Zn solute at the Σ3 (111)[1-10] STGB in fcc Cu, one solute atom per 0.66 nm² by RPBE (remark: the same calculation in r2SCAN missed its lab check) => segregation energy from a substitutional site in bulk Cu (negative if bound) (most stable site) 0.00 eV